Crystal & Symmetry & System & Theory & Remark & Result \\
\hline
Ga$_3$O$_6$Sc & No. 146 & +0.75% uniaxial strain along [11-20] & GFN1-xTB (tight binding) & - & energy relative to the unstrained cell 0.236 meV/atom; uniaxial stress, positive in tension 1.073 GPa \\
tetragonal BaTiO3 & P4mm & -1% biaxial strain in the (100) plane & r2SCAN+SOC & - & energy relative to the unstrained cell 1.941 meV/atom; mean in-plane stress, positive in tension -2.458 GPa \\
Ti2CSn MAX phase & P63/mmc & +2.25% shear strain between [11-20] and [1-100] & r²SCAN & - & energy relative to the unstrained cell 2.174 meV/atom; shear stress 2.120 GPa \\
CuZr & No. 8 & +2.4% uniaxial strain along [100] & MACE-MPA-0 (machine-learned potential) & - & energy relative to the unstrained cell 1.462 meV/atom; uniaxial stress, positive in tension 1.105 GPa \\
B1 PbS & - & -0.75% uniaxial strain along [001] & PBE & - & energy relative to the unstrained cell 0.627 meV/atom; uniaxial stress, positive in tension -0.983 GPa \\
CdHgSTe & No. 156 & -0.5% uniaxial strain along [0001] & SevenNet-0+D3(BJ) (machine-learned potential) & - & energy relative to the unstrained cell 0.080 meV/atom; uniaxial stress, positive in tension -0.174 GPa \\
Mo2S2SeTe & P3m1 & -3% biaxial strain in the (0001) plane & PBE+D3(BJ) & - & energy relative to the unstrained cell 27.70 meV/atom; mean in-plane stress, positive in tension -7.903 GPa \\
AsCrNi & No. 189 & +2.25% shear strain between [11-20] and [1-100] & CHGNet 0.3.0 (machine-learned potential) & - & energy relative to the unstrained cell 0.443 meV/atom; shear stress 0.501 GPa \\
Al$_2$N$_5$Sc$_3$ & No. 166 & -4.5% biaxial strain in the (0001) plane, other dimensions held & PET-OMat-S (machine-learned potential) & - & energy relative to the unstrained cell 78.69 meV/atom; mean in-plane stress, positive in tension -29.91 GPa \\
Al$_2$LaO$_6$Y & No. 155 & -3% uniaxial strain along [0001], other dimensions held & PBE & - & energy relative to the unstrained cell 12.04 meV/atom; uniaxial stress, positive in tension -11.86 GPa \\
W4SSe7 & Cm & +3% uniaxial strain along [100] & PET-MAD-S 1.6+D3(BJ) (machine-learned potential) & - & energy relative to the unstrained cell 1.637 meV/atom; uniaxial stress, positive in tension 0.728 GPa \\
zinc blende BeS & - & -0.75% uniaxial strain along [001] & PBEsol & - & energy relative to the unstrained cell 0.308 meV/atom; uniaxial stress, positive in tension -0.901 GPa \\
SnSi3 & R3m & +3% uniaxial strain along [0001] & RPBE & - & energy relative to the unstrained cell 9.263 meV/atom; uniaxial stress, positive in tension 3.942 GPa \\
PtS$_2$Se$_2$Sn & No. 156 & +2.4% uniaxial strain along [1-100], other dimensions held & PBE+D3(BJ) & - & energy relative to the unstrained cell 5.260 meV/atom; uniaxial stress, positive in tension 3.226 GPa \\
Mo$_2$N$_2$TaW & No. 11 & -3% uniaxial strain along [100] & PBEsol & doubtful & energy relative to the unstrained cell 14.11 meV/atom \\
CoNbRu & No. 74 & -1% biaxial strain in the (100) plane & PET-OMat-S (machine-learned potential) & - & energy relative to the unstrained cell 3.436 meV/atom; mean in-plane stress, positive in tension -3.950 GPa \\